Simulation summary

the transition state of the gas-phase protolysis Cu(P(CH3)3)Cp + N2H4 → Cu(P(CH3)3)(NH2NH) + CpH (singlet path) was studied in ωB97X-D3(BJ), where its unsigned imaginary frequency ν$_{i}$ equals 302 cm-1 and its sum of Hirshfeld atomic charges Σq over the fragment from reactant 1 equals 0.26 e.